Calculated properties

When a free-standing (101) film of 3 cation layers cut from non-polar orthorhombic (Pbcn) ZrO2 (indexed on a 5.0 × 5.6 × 5.2 Å cell, bare) is calculated with HSE06 on r2SCAN+rVV10 geometries (remark: not checked against measurements; the Pbcn crystal isn't quite a minimum; the film left that phase as it relaxed, and what it became depends on the search; the k-mesh can miss a band edge), the ionisation energy (face with the higher vacuum level) is 7.74 eV, the ionisation energy (face with the lower vacuum level) is 7.65 eV, the electron affinity (face with the higher vacuum level) is 2.33 eV, the electron affinity (face with the lower vacuum level) is 2.24 eV and the calculated band gap (counting any surface states) is 5.41 eV. We ran HSE06 on r2SCAN+rVV10 geometries on wurtzite AlN doped with 33.3% Sc on the cation sites ((0001) epitaxial film, -2% biaxial strain, alloy modeled by one Al₃₂Sc₁₆N₄₈ SQS, polarization reversal of 48 formula units along the lowest path found without constraints) and found that its calculated band gap (at the transition state) is 4.57 eV. We ran HSE06 on threefold-coordinated Si with back bonds to one Ge, one O and one Si near the interface of HfO₂/SiO₂ on Si-strained Si₀.₅Ge₀.₅(001) (0.4 Å into the Si0.5Ge0.5 from interface 4, the lower (001) face of Si0.5Ge0.5 against SiO2, total charge +1, reaction: Si-H + H on an anion → bare Si + H2) (remark: one path at one site in one model; this method missed its lab check) and found that its energy of the transition state relative to the neutral dangling bond alone, H2 in the gas and a hole at the valence edge of Si0.5Ge0.5 is 0.71 eV and its energy of the final state relative to the neutral dangling bond alone, H2 in the gas and a hole at the valence edge of Si0.5Ge0.5 is 0.04 eV. When HfCl4 adsorbed on a full inhibitor layer of aniline (bound by aniline → C6H6N* + ½ H2; 2.0 per nm²), less one molecule per cell, on clean cobalt (0001) surface (supercell area of 1.47 nm²) is calculated with optB88-vdW//r2SCAN+rVV10 (remark: not checked against measurements), the molecular adsorption energy (negative if bound) is -2.34 eV. We ran rev-vdW-DF2 on (CH₃)₂NNH₂(ads) on β-Mo₂N(001) (Mo/N-term.) and found that its shortest bond from adsorbate N to surface Mo is 2.29 Å, its C-N bond length within the adsorbate is 1.48 Å and its N-N bond length within the adsorbate is 1.50 Å. We ran HSE06 on r2SCAN geometries on a Ga atom (bonded to 5 O at 1.87 to 2.02 Å) in amorphous In-Ga-Zn oxide (In:Ga:Zn = 1:2:1) (defect-free, quenched sample 4) (remark: such values missed their lab check; a learned potential made the glass) and found that its quadrupole coupling C_Q of ⁷¹Ga is 12.3 MHz. When the reaction Ir(CH2CHCH2)2* → Ir(CH2CHCH2)(CH2CCH2)* + H* on Si-terminated IrSi(011) (axes b < a < c) is calculated with optB88-vdW//rev-vdW-DF2 (remark: the same calculation in rev-vdW-DF2 missed its lab check), the activation barrier from the adsorbed reactant is 1.04 eV. When layered hexagonal phase of GaN with a boron cation fraction of 16.7%, constrained to stay flat (film constrained in plane to the (0001) net of the wurtzite phase, equibiaxial strain -1%, alloy modeled by one Ga₄₀B₈N₄₈ SQS) is calculated with HSE06 on r2SCAN+rVV10 geometries (remark: this method missed its lab check), the calculated band gap (counting any defect levels) is 3.39 eV. When Cl at the Σ3 (110) twist grain boundary in bcc Mo (one solute atom per 0.84 nm²) is calculated with GGA-PBEsol (remark: only its sign in r2SCAN was checked against measurements), the Rice-Wang change in the work of separation per solute atom (negative if embrittling) (solute left where the cleavage finds it) is -3.92 eV. We ran r2SCAN + Landauer transport on an interstitial O solute at the symmetric Σ5 (310) grain boundary with tilt axis [001] in CsCl-structure NiAl (solute coverage 3.86 atoms/nm²) (remark: this method missed its lab check on pure metals' clean boundaries; the solute changed the boundary's structure) and found that its specific resistance added to the clean boundary's is 0.415 fΩ m², its specific resistance is 0.990 fΩ m², its mean electron reflection probability is 49.7 % and its Landauer conductance per area is 0.5025 ×10¹⁵ S/m². We ran PBEsol ΔSCF on r2SCAN+rVV10 geometries on an N atom (in C7H13HfN2; bonded to 2 C and Hf; accepting an H bond from N) of the adsorbed product of the step N-Hf(C5H5)(NMe2)2* + NH3 → N-Hf(C5H5)(NH2)(NMe2)* + HNMe2 (earlier: HfCp(NMe2)3 binds at N-H and loses NMe2 as HNMe2) on β-Si₃N₄(0001) surface with 6.0 NH₂ and 6.0 NH groups per nm² (surface concentration Γ = 0.67 nm⁻²) (remark: its lab check passed, but had no case like this; the product may have lower forms) and found that its core-level N 1s binding energy (from the vacuum level of the adsorbate-free surface, calibrated to one measured line) is 402.00 eV and its core-level N 1s binding-energy shift (relative to the substrate's own line) is 1.45 eV. We ran r2SCAN on r2SCAN+rVV10 geometries on a C atom (in C6H16HfN2; bonded to 3 H and C; one of 2 alike) of reacted Hf(NEtMe)4 (split into C6H16HfN2 (on O and Si) and 2 × C3H8N (on Si)) on dried amorphous SiO₂ substrate with exposed, strained silicon sites and 1.4 × 10¹⁴ free OH groups per cm² (surface concentration Γ = 0.69 nm⁻²) (remark: one small patch, and a learned potential made the glass; the surface is metastable, as it has a lower form; other products may be lower) and found that its Bader charge of C (ground state) is 0.10 e, its Bader charge of C (with the core hole, counting its charge) is -1.11 e, its adsorbate's gain of Bader electrons with the core hole (which overstates the charge transfer) is 0.11 and its range of the initial-state C 1s shifts over the like atoms (highest less lowest) is 0.29 eV. We ran harmonic transition-state theory on r2SCAN+rVV10//rev-vdW-DF2 on the surface reaction TiCl₄(ads) + H(ads) → TiCl₃(ads) + HCl(ads) on Si-terminated C49 TiSi₂(021) (a < c < b setting) (remark: the same calculation in rev-vdW-DF2 missed its lab check on barriers; the surface itself rearranges; the path may rise further; only an estimate, as no saddle converged) and found that its log10 of the backward rate constant in s⁻¹ (300 °C, per site at unit coverages) is 9.8. When the bimolecular gas-phase insertion step SiH₂ + MoOCl₃ → MoO(SiH₂Cl)Cl₂ is calculated with transition-state theory with Eckart tunneling on r2SCAN-D4//ωB97X-D3(BJ) (remark: the same calculation in ωB97M-V missed its lab check on rates; in ωB97M-V at 300 °C it's limited by collisions, so only an upper bound; overstated, as the saddle lies below the reactants; may be far slower at low pressure), the log10 of the rate constant in cm³ molecule⁻¹ s⁻¹ (100 °C, high-pressure limit) is -9.4, the log10 of the rate constant in cm³ molecule⁻¹ s⁻¹ (200 °C, high-pressure limit) is -9.3, the log10 of the rate constant in cm³ molecule⁻¹ s⁻¹ (300 °C, high-pressure limit) is -9.3 and the log10 of the rate constant in cm³ molecule⁻¹ s⁻¹ (400 °C, high-pressure limit) is -9.2. When the 12 non-hydroxyl O atoms (those within 4 Å of the defect) at interstitial H (charge -1; as a hydroxyl; nearest metals Zn at 2.5 Å, In at 2.6 Å, Zn at 2.6 Å, In at 3.0 Å and Zn at 3.0 Å) in low-density amorphous InGaZnO₄ (4.75 g/cm³) is calculated with r²SCAN (remark: not checked against measurements; a learned potential made the glass; it may ionize in a larger cell; metals trap two of the electrons, and in HSE06 such forms are almost never as stable as charge +1; without the cell's charged background, about 0.2 eV higher per unit of positive charge), the mean initial-state O 1s binding-energy shift (relative to the same atoms without the defect) is 0.01 eV. We ran r²SCAN on an In atom (with a share of the trapped electrons; neighbours O at 2.07, 2.11, 2.14 and 2.50 Å; nearest metal Ga at 2.78 Å; 1.57 Å from the defect) at an O vacancy (charge 0; the missing O was bonded to 2 In and 1 Ga; nearest metals In at 1.6 Å, Ga at 1.9 Å, In at 2.0 Å, Ga at 3.2 Å and Ga at 3.2 Å) in amorphous In-Ga-Zn oxide (In:Ga:Zn = 1:3:2) (remark: a learned potential made the glass) and found that its gain of s electrons in the atom's sphere (relative to the same atom without the defect) is 0.09. We ran LAK on r2SCAN geometries on a Zn atom (with a share of the trapped electrons; neighbours O at 1.90, 2.00 and 2.01 Å; nearest metal In at 2.60 Å; 2.64 Å from the defect) at interstitial H (charge -1; as a hydroxyl; nearest metals Zn at 2.4 Å, Ga at 2.4 Å, Zn at 2.6 Å, Ga at 2.9 Å and Zn at 3.2 Å) in amorphous In-Ga-Zn-O (In:Ga:Zn = 1:3:6) (remark: such values missed their lab check; a learned potential made the glass; it may ionize in a larger cell; metals trap two of the electrons, and in HSE06 such forms are almost never as stable as charge +1) and found that its quadrupole coupling C_Q of ⁶⁷Zn is -15.3 MHz and its field-gradient asymmetry η is 0.41. When a perfect crystal of fcc Cu (pulled normal to (113) at 0 K with the lateral lattice held and no shear, in its smallest cell, which allows no slip) is calculated with r²SCAN (remark: not checked against measurements), the ideal tensile strength (the highest normal stress) is 23.1 GPa. We ran r2SCAN+rVV10 on wurtzite Al0.75Sc0.25N with Lu on 8.33% of the cation sites (stress-free, one quasi-random Al32Sc12Lu4N48 cell) and found that its mean Born effective charge of Al (perpendicular to c) is 2.63 e, its mean Born effective charge of Al (along c) is 2.75 e, its mean Born effective charge of Lu (perpendicular to c) is 2.85 e, its mean Born effective charge of Lu (along c) is 3.11 e, its mean Born effective charge of Sc (perpendicular to c) is 3.01 e and its mean Born effective charge of Sc (along c) is 3.29 e. When the first intermediate in the aqueous cleavage of the Zn-O bond of Zn(OH)(H2O)2-OZn(OH)(H2O)2 (a cluster model of an oxide of In, Ga, Zn or Sn, such as IGZO or ITO) by H2PO4⁻ (3 further explicit waters, etchant at 1 mol/L, a path on which the metal first binds the new group; at this point: with the bond whole and a new group other than water on the metal) is calculated with ωB97M-V/SMD//B3LYP-D4, the Zn-O Wiberg bond order (bond to the leaving group) is 0.16, the intrinsic atomic orbital charge on the central Zn is 1.56 e and the intrinsic atomic orbital charge on the leaving O is -1.08 e. When wurtzite Al0.67Sc0.33N with La on 16.7% of the cation sites ((0001) film at -2% biaxial strain, one quasi-random Al24Sc16La8N48 cell) is calculated with r2SCAN+rVV10 (remark: not checked against measurements), the static permittivity perpendicular to c (at fixed strain) is 13.71 and the static permittivity along c (at fixed strain) is 16.08. We ran optB88-vdW//rev-vdW-DF2 on the surface dissociation step CH₃N(CH₂)CH₃* + * → CH₃N(CH₂)CH₂* + H* on Al/Ir-terminated IrAl(110) (remark: not checked against measurements) and found that its reaction energy (each species adsorbed separately) is -0.39 eV. We ran GGA-PBEsol on t-ZrO₂:Cd (P42/nmc) with 3.12% Cd on the cation sublattice and 1.56% charge-compensating V_O on the O sublattice (cell and ions relaxed to zero stress, single Zr₃₁CdO₆₃ SQS cell) (remark: the same calculation in r2SCAN+rVV10 missed its lab check) and found that its mean static permittivity (at fixed strain) is 50.2, its lowest principal static permittivity (at fixed strain) is 20.8, its middle principal static permittivity (at fixed strain) is 63.9 and its highest principal static permittivity (at fixed strain) is 65.9. We ran rev-vdW-DF2 on the elementary step Zn(C₂H₅)(acac)* → Zn(C₂H₅)* + acac* over the Ni(111) slab (acac: acetylacetonate) (remark: this method puts whole depositions too far uphill) and found that its reaction energy (each species adsorbed separately) is -0.14 eV.